Calculated properties

## cubic Ba4GeAs4 (P-43n)
r2SCAN+rVV10 results
electron density-of-states effective mass: 5.0 m_e
effective density of states in the conduction band at 300 K: 2.8e+20 cm⁻³
ΔE to next CB: 0.00 eV
effective hole mass: 1.2 m_e
hole density-of-states effective mass: 6.4 m_e
effective valence band density of states (300 K): 4.1e+20 cm⁻³